Relaxed structures from a DFT study of interstitial O at the As core of the 30° Shockley partial in BAs (F-43m)

They can include metastable forms and reference structures, such as a clean host or a free molecule. Learned potentials proposed many of the starting structures, and made any amorphous part.

The defect in the dipole's cell (As288B288O), relaxed in r2SCAN:
577
Lattice="18.0959 -16.6167 0.8433 17.1672 16.6167 -0.6945 0 0 13.5337" pbc="T T T"
As 10.549 7.945 -0.269
B 12.526 8.633 -0.169
B 24.258 8.64 -0.21
B 14.577 3.106 -0.052
As 14.526 5.177 -0.112
As 20.399 5.179 -0.091
B 16.483 5.866 -0.089
B 22.337 5.877 -0.137
As 16.465 7.938 -0.104
As 22.318 7.938 -0.146
B 18.421 8.626 -0.1
As 12.545 10.718 -0.149
As 18.426 10.697 -0.077
B 14.523 11.397 -0.086
B 20.379 11.385 -0.096
As 18.512 2.413 -0.016
B 20.446 3.111 -0.044
As 14.571 13.473 -0.019
As 20.406 13.458 -0.042
B 16.547 14.167 0.005
As 16.667 -0.353 0.095
B 12.808 0.328 0.095
B 18.596 0.342 0.072
B 22.656 -2.406 0.224
As 10.912 -0.374 0.182
B 10.939 -2.466 0.271
As 24.709 -5.854 0.377
B 9.052 -5.296 0.406
As 9.052 -3.274 0.405
As 26.687 -3.018 0.42
As 7.091 -5.933 0.5
B 26.682 -5.131 0.469
B 5.181 -2.467 0.608
O 8.632 2.234 0.604
As 5.235 -0.362 0.735
B 28.708 -2.375 0.772
B 3.347 0.354 0.821
As 34.774 -0.355 0.966
B 32.857 0.352 1.014
As 3.546 2.436 0.993
B 5.556 3.115 1.035
As 5.589 5.19 1.138
As 28.853 -0.296 1.153
B 29.112 3.185 1.293
As 29.137 5.233 1.322
B 7.576 5.845 1.306
B 25.251 5.913 1.444
B 9.564 8.658 1.388
As 27.18 2.522 1.486
As 11.56 5.169 1.497
As 23.321 5.194 1.541
As 13.516 7.944 1.54
As 25.239 7.961 1.452
As 21.436 2.421 1.647
B 11.676 3.092 1.6
B 23.36 3.128 1.583
As 17.471 5.175 1.612
B 13.528 5.864 1.559
B 19.418 5.866 1.601
As 19.397 7.933 1.588
B 15.483 8.629 1.583
B 21.344 8.622 1.558
As 15.494 10.705 1.607
As 21.343 10.685 1.576
B 17.458 11.393 1.624
B 21.534 0.35 1.73
As 15.58 2.41 1.668
B 17.523 3.105 1.663
As 17.499 13.467 1.685
B 19.458 14.163 1.675
As 15.789 -14.173 1.85
B 17.745 -13.474 1.838
As 8.112 -0.559 1.766
As 13.758 -0.367 1.819
As 19.603 -0.349 1.764
As 25.398 -0.294 1.752
B 15.685 0.339 1.781
As 17.794 -11.402 1.901
B 19.756 -10.712 1.915
As 19.777 -8.637 1.944
B 15.864 -7.945 1.945
As 15.851 -5.878 1.937
B 17.797 -5.185 1.923
As 17.754 -3.114 1.877
B 13.843 -2.438 1.897
B 19.698 -2.42 1.872
B 9.981 0.208 1.939
As 9.85 2.225 1.88
B 13.912 -10.699 1.956
As 13.919 -8.638 1.977
B 21.741 -7.948 1.985
As 21.736 -5.87 1.971
B 11.947 -5.215 1.997
B 23.699 -5.172 2.033
As 11.918 -3.149 1.964
As 23.667 -3.092 1.965
B 25.62 -2.357 2.021
As 25.693 -8.667 2.137
B 10.022 -7.98 2.08
As 10.015 -5.931 2.089
B 8.077 -2.565 2.093
As 27.677 -5.857 2.206
B 6.12 -5.251 2.216
B 27.167 0.57 2.172
As 6.134 -3.198 2.252
B 29.664 -5.194 2.375
As 29.706 -3.114 2.448
B 6.358 0.321 2.409
B 31.71 -2.441 2.524
As 2.386 -0.359 2.495
B 0.467 0.35 2.544
As 31.903 -0.355 2.691
As 6.589 2.386 2.735
B 30.027 0.349 2.773
As 30.078 2.453 2.925
B 28.167 5.922 3.035
B 26.206 3.287 3.138
As 8.592 5.131 3.061
As 26.206 5.29 3.132
As 10.555 7.952 3.117
B 8.617 3.024 3.229
B 10.56 5.853 3.157
B 22.344 5.874 3.246
As 22.321 7.936 3.236
B 12.529 8.637 3.217
B 24.265 8.626 3.173
As 12.543 10.723 3.238
As 24.326 2.458 3.279
B 14.601 3.102 3.348
B 20.453 3.108 3.338
As 14.528 5.175 3.275
As 20.404 5.177 3.291
B 16.484 5.865 3.295
As 16.465 7.938 3.279
B 18.422 8.626 3.283
As 18.429 10.698 3.305
B 14.52 11.4 3.301
B 20.384 11.387 3.286
As 20.419 13.46 3.337
B 24.362 0.368 3.391
As 12.662 2.388 3.353
As 18.519 2.413 3.367
As 14.565 13.475 3.371
B 16.539 14.168 3.394
As 18.7 -14.176 3.516
B 20.676 -13.477 3.535
As 16.688 -0.353 3.476
As 22.478 -0.336 3.46
B 12.767 0.312 3.514
B 18.619 0.343 3.451
B 14.845 -13.465 3.57
As 14.878 -11.397 3.626
As 20.73 -11.404 3.606
B 16.827 -10.706 3.604
As 16.84 -8.636 3.631
B 18.794 -7.946 3.632
As 18.783 -5.874 3.623
B 14.871 -5.193 3.63
B 20.738 -5.184 3.643
As 14.832 -3.126 3.589
As 20.695 -3.112 3.589
B 16.766 -2.424 3.559
B 22.642 -2.406 3.61
As 10.858 -0.469 3.639
B 22.708 -10.723 3.664
As 11.003 -8.651 3.746
As 22.731 -8.639 3.691
B 12.944 -7.953 3.682
As 12.933 -5.893 3.678
B 10.947 -2.507 3.686
B 24.705 -7.952 3.79
As 24.712 -5.855 3.758
B 9.028 -5.244 3.798
B 26.688 -5.138 3.849
As 9.019 -3.181 3.803
As 26.702 -3.032 3.797
As 7.089 -5.934 3.885
B 5.209 -2.475 3.988
B 27.229 0.565 3.997
B 28.736 -2.392 4.134
As 5.347 -0.387 4.094
B 3.417 0.343 4.174
As 34.749 -0.355 4.374
As 28.986 -0.319 4.413
B 32.827 0.351 4.427
As 3.564 2.43 4.363
B 5.571 3.105 4.421
As 5.6 5.188 4.518
B 29.13 3.193 4.643
As 27.211 2.514 4.716
As 29.143 5.238 4.695
B 7.584 5.854 4.694
B 9.565 8.662 4.773
As 11.565 5.165 4.888
As 23.319 5.196 4.934
B 13.531 5.862 4.947
B 25.249 5.915 4.856
As 13.518 7.942 4.924
As 25.238 7.961 4.855
B 21.342 8.619 4.94
As 25.525 -0.279 5.012
As 9.647 2.346 4.978
As 21.432 2.422 5.04
B 11.616 3.081 4.983
B 17.533 3.105 5.049
B 23.355 3.13 4.975
As 17.474 5.175 4.996
B 19.42 5.865 4.983
As 19.396 7.932 4.971
B 15.484 8.628 4.967
As 15.497 10.703 4.989
As 21.339 10.68 4.961
B 17.461 11.392 5.006
B 21.516 0.35 5.139
As 15.596 2.41 5.059
As 17.504 13.465 5.063
B 19.464 14.162 5.052
As 15.782 -14.174 5.24
B 17.742 -13.473 5.224
As 13.786 -0.37 5.194
As 19.593 -0.349 5.168
B 15.703 0.338 5.155
As 17.792 -11.401 5.285
B 13.915 -10.695 5.335
B 19.755 -10.709 5.299
As 19.777 -8.634 5.327
B 15.865 -7.944 5.329
As 15.851 -5.878 5.322
B 17.796 -5.184 5.308
As 17.753 -3.115 5.263
As 23.68 -3.08 5.342
B 13.851 -2.443 5.28
B 19.695 -2.42 5.259
B 9.815 0.282 5.289
As 13.92 -8.636 5.361
B 21.742 -7.945 5.367
As 21.74 -5.865 5.353
B 11.955 -5.229 5.385
B 23.706 -5.164 5.413
As 11.932 -3.172 5.356
B 25.646 -2.344 5.383
As 25.695 -8.661 5.517
B 10.023 -7.984 5.454
As 10.019 -5.938 5.457
As 27.674 -5.852 5.592
B 6.114 -5.26 5.603
B 8.047 -2.567 5.557
As 6.117 -3.211 5.651
B 29.658 -5.187 5.764
As 29.693 -3.102 5.844
B 6.237 0.335 5.846
B 31.69 -2.434 5.915
As 8.038 -0.564 5.925
As 2.414 -0.36 5.854
B 0.496 0.35 5.907
As 31.805 -0.342 6.106
As 6.528 2.399 6.143
B 29.855 0.383 6.195
As 30.027 2.465 6.313
As 8.573 5.142 6.442
B 28.173 5.909 6.418
B 8.567 3.033 6.519
B 26.268 3.117 6.51
As 26.241 5.2 6.509
B 10.553 5.854 6.537
As 10.553 7.952 6.499
B 22.338 5.876 6.631
As 22.318 7.937 6.621
B 12.529 8.636 6.599
B 24.258 8.637 6.557
As 12.546 10.72 6.618
B 24.513 0.381 6.739
As 12.646 2.4 6.707
As 24.348 2.441 6.654
B 14.591 3.105 6.723
B 20.449 3.11 6.724
As 14.532 5.178 6.659
As 20.4 5.178 6.676
B 16.487 5.866 6.679
As 16.466 7.938 6.664
B 18.421 8.625 6.667
As 18.425 10.696 6.689
B 14.523 11.398 6.68
B 20.378 11.383 6.67
As 14.571 13.473 6.747
As 20.402 13.454 6.723
As 22.56 -0.336 6.821
B 18.6 0.341 6.841
As 18.517 2.413 6.754
B 16.546 14.167 6.77
As 18.708 -14.176 6.891
B 20.683 -13.478 6.907
B 16.763 -2.426 6.945
As 16.673 -0.354 6.867
B 12.809 0.328 6.864
B 14.819 -13.471 6.954
As 14.868 -11.399 7.01
As 20.733 -11.403 6.984
B 16.821 -10.708 6.987
B 22.709 -10.723 7.043
As 16.839 -8.636 7.014
B 18.793 -7.944 7.015
As 18.785 -5.872 7.006
B 14.867 -5.194 7.017
B 20.741 -5.179 7.024
As 14.829 -3.126 6.978
As 20.702 -3.106 6.97
B 10.946 -2.481 7.042
B 22.656 -2.405 6.989
As 10.916 -0.396 6.952
As 10.998 -8.652 7.132
As 22.73 -8.638 7.072
B 12.942 -7.959 7.069
As 12.93 -5.9 7.068
As 24.709 -5.85 7.141
B 24.704 -7.948 7.171
B 9.053 -5.304 7.175
B 26.682 -5.129 7.235
As 9.055 -3.284 7.176
As 26.687 -3.016 7.186
As 7.09 -5.937 7.268
B 5.176 -2.474 7.373
B 28.708 -2.374 7.539
As 5.224 -0.371 7.501
B 3.339 0.353 7.584
As 34.771 -0.356 7.731
B 32.855 0.353 7.779
As 3.533 2.437 7.754
B 5.539 3.117 7.819
As 28.854 -0.295 7.92
As 5.587 5.197 7.906
B 29.112 3.185 8.06
As 29.137 5.233 8.09
B 7.573 5.865 8.075
B 25.252 5.913 8.211
As 25.239 7.961 8.22
B 9.564 8.664 8.153
As 9.644 2.367 8.261
As 27.18 2.523 8.253
B 11.608 3.093 8.341
As 11.565 5.172 8.264
As 23.322 5.195 8.309
B 13.531 5.867 8.328
As 13.517 7.945 8.308
B 21.343 8.622 8.325
As 21.342 10.684 8.343
As 15.584 2.412 8.439
As 21.438 2.422 8.416
B 17.526 3.105 8.433
B 23.361 3.128 8.351
As 17.473 5.175 8.381
B 19.419 5.866 8.368
As 19.397 7.933 8.355
B 15.483 8.63 8.35
As 15.494 10.705 8.374
B 17.458 11.393 8.391
B 19.455 14.161 8.44
As 8.091 -0.562 8.521
As 19.605 -0.349 8.533
As 25.398 -0.294 8.52
B 15.684 0.341 8.548
B 21.536 0.35 8.498
As 17.497 13.467 8.451
As 15.783 -14.173 8.611
B 17.735 -13.472 8.595
As 17.756 -3.115 8.646
B 19.7 -2.42 8.64
As 13.755 -0.363 8.588
B 9.902 0.314 8.596
As 17.791 -11.401 8.664
B 13.912 -10.7 8.724
B 19.752 -10.708 8.676
As 13.919 -8.639 8.746
As 19.774 -8.633 8.708
B 15.865 -7.946 8.712
B 21.738 -7.942 8.746
As 15.852 -5.879 8.706
As 21.735 -5.866 8.735
B 17.798 -5.185 8.691
As 11.917 -3.146 8.735
As 23.667 -3.089 8.73
B 13.842 -2.435 8.665
B 10.023 -7.98 8.849
B 11.947 -5.213 8.768
B 23.698 -5.167 8.797
B 25.62 -2.356 8.787
As 25.69 -8.653 8.898
As 10.016 -5.93 8.86
B 8.069 -2.568 8.855
B 27.167 0.57 8.94
As 27.677 -5.852 8.972
B 6.118 -5.254 8.982
As 6.129 -3.202 9.018
B 29.664 -5.192 9.141
As 29.706 -3.112 9.215
B 6.336 0.319 9.167
B 31.71 -2.44 9.29
As 2.379 -0.362 9.259
B 0.461 0.35 9.308
As 31.904 -0.355 9.458
B 30.027 0.349 9.54
As 6.529 2.393 9.5
As 30.079 2.453 9.692
B 8.564 3.04 9.817
As 8.568 5.149 9.807
B 28.167 5.923 9.803
B 26.208 3.287 9.906
As 26.207 5.291 9.9
B 10.549 5.857 9.914
As 10.551 7.954 9.881
B 24.266 8.629 9.941
As 24.327 2.458 10.046
As 14.526 5.177 10.041
B 22.344 5.875 10.013
As 16.465 7.938 10.046
As 22.322 7.937 10.004
B 12.527 8.639 9.983
As 12.543 10.724 10.005
As 12.624 2.404 10.082
As 18.519 2.414 10.135
B 14.578 3.104 10.102
B 20.454 3.109 10.106
As 20.404 5.178 10.059
B 16.483 5.866 10.062
B 18.421 8.626 10.05
As 18.428 10.698 10.072
B 14.52 11.4 10.069
B 20.382 11.386 10.052
As 14.565 13.476 10.138
As 20.415 13.458 10.103
As 16.686 -0.352 10.243
As 22.479 -0.336 10.228
B 18.618 0.343 10.218
B 24.363 0.368 10.159
B 16.539 14.168 10.161
As 18.679 -14.174 10.27
B 14.846 -13.465 10.336
B 20.638 -13.472 10.282
B 16.766 -2.423 10.326
As 10.809 -0.387 10.348
B 12.743 0.334 10.263
As 14.878 -11.398 10.393
As 20.718 -11.399 10.365
B 16.827 -10.707 10.37
B 22.693 -10.707 10.42
As 16.841 -8.636 10.398
B 18.794 -7.945 10.399
As 12.932 -5.89 10.446
As 18.784 -5.874 10.391
B 14.87 -5.191 10.398
B 20.738 -5.183 10.41
As 14.831 -3.123 10.356
As 20.696 -3.112 10.356
B 10.927 -2.455 10.426
B 22.642 -2.406 10.378
As 11.004 -8.65 10.515
As 22.723 -8.628 10.452
B 12.944 -7.951 10.451
As 24.709 -5.847 10.522
B 24.698 -7.939 10.551
B 9.027 -5.233 10.565
B 26.687 -5.135 10.615
As 9.013 -3.163 10.569
As 26.702 -3.03 10.564
As 7.089 -5.93 10.652
B 5.202 -2.478 10.752
B 27.23 0.565 10.763
B 28.736 -2.391 10.901
As 5.336 -0.395 10.857
B 3.406 0.343 10.935
As 34.749 -0.355 11.142
As 3.501 2.436 11.099
B 5.452 3.128 11.132
As 28.987 -0.319 11.181
B 32.827 0.351 11.194
As 5.571 5.204 11.268
B 29.133 3.193 11.411
B 7.562 5.877 11.44
As 27.213 2.514 11.483
As 29.144 5.238 11.463
B 9.56 8.662 11.538
As 9.603 2.38 11.566
As 11.555 5.169 11.644
B 25.25 5.917 11.623
As 25.239 7.964 11.622
B 11.582 3.092 11.711
B 23.355 3.131 11.742
As 23.319 5.197 11.701
B 13.525 5.864 11.71
B 19.418 5.865 11.75
As 13.515 7.942 11.69
As 19.396 7.933 11.737
B 15.483 8.628 11.733
B 21.342 8.621 11.708
As 21.34 10.683 11.728
As 25.526 -0.279 11.779
As 15.581 2.412 11.815
As 21.432 2.422 11.807
B 17.524 3.105 11.813
As 17.472 5.175 11.762
As 15.497 10.703 11.756
B 17.461 11.392 11.773
As 17.504 13.466 11.831
B 19.465 14.163 11.82
As 13.769 -0.362 11.947
As 19.592 -0.349 11.935
B 15.692 0.341 11.915
B 21.515 0.35 11.907
As 15.78 -14.174 12.008
B 17.739 -13.473 11.992
As 17.753 -3.115 12.03
B 13.844 -2.433 12.041
B 19.695 -2.42 12.026
B 9.793 0.331 12.033
As 17.79 -11.401 12.052
B 13.916 -10.696 12.103
B 19.752 -10.708 12.065
As 13.921 -8.636 12.128
As 19.776 -8.633 12.094
B 15.865 -7.944 12.096
B 21.74 -7.942 12.134
As 15.851 -5.877 12.089
As 21.739 -5.864 12.12
B 11.948 -5.21 12.144
B 17.796 -5.185 12.075
As 11.918 -3.141 12.107
As 23.681 -3.08 12.11
B 10.023 -7.979 12.22
As 10.017 -5.931 12.222
B 23.706 -5.164 12.181
B 25.646 -2.344 12.151
As 25.683 -8.649 12.271
B 8.042 -2.54 12.324
As 27.673 -5.852 12.359
B 6.114 -5.254 12.37
As 6.118 -3.202 12.417
B 29.657 -5.188 12.531
As 29.693 -3.102 12.611
As 2.416 -0.359 12.623
B 6.223 0.348 12.596
B 31.691 -2.434 12.683
As 8.037 -0.529 12.706
B 0.497 0.35 12.677
As 6.388 2.432 12.779
As 31.806 -0.342 12.874
B 29.856 0.383 12.963
B 8.382 3.054 13.031
As 30.03 2.465 13.082
As 8.538 5.156 13.166
B 28.173 5.91 13.184
B 26.269 3.117 13.277
As 26.241 5.2 13.275
B 10.535 5.844 13.293
As 24.349 2.441 13.421
B 24.513 0.381 13.506
As 12.627 2.396 13.454
As 22.56 -0.337 13.588
As 18.705 -14.176 13.663
B 14.823 -13.471 13.725
B 20.677 -13.478 13.677
As 14.825 -3.123 13.739
As 20.702 -3.107 13.737
B 16.759 -2.424 13.71
As 14.869 -11.4 13.778
As 20.729 -11.404 13.752
B 16.823 -10.709 13.756
B 22.703 -10.721 13.81
As 16.84 -8.637 13.782
As 22.729 -8.638 13.84
B 12.941 -7.955 13.832
B 18.794 -7.945 13.783
As 12.926 -5.892 13.827
As 18.786 -5.873 13.774
B 14.866 -5.191 13.781
B 20.742 -5.181 13.793
As 10.998 -8.651 13.897
B 24.703 -7.953 13.94
